Task: estimate the r2SCAN result for an isolated Si impurity in cubic Laves phase Co2Ti (remark: it replaces Co; with a chemical potential of 0.0 eV for the replaced atom).
Answer: impurity solution energy relative to its pure element -1.39 eV

Task: estimate the r2SCAN result for an isolated Au impurity in CoPd (space group Cmcm, No. 63) (remark: it replaces Pd; with a chemical potential of -0.04 eV for the replaced atom).
Answer: impurity solution energy relative to its pure element 0.31 eV